Computed values

Task: estimate the MACE-MPA-0 (machine-learned potential) result for ordered K₀.₅Na₀.₅LaSn₂O₆ [#139] (remark: doubtful: the cell and its end members may not have kept one structure).
Answer: excess enthalpy over a mechanical mixture of P4/mmm KLaSn₂O₆ and P4/mmm NaLaSn₂O₆ 1.553 meV atom⁻¹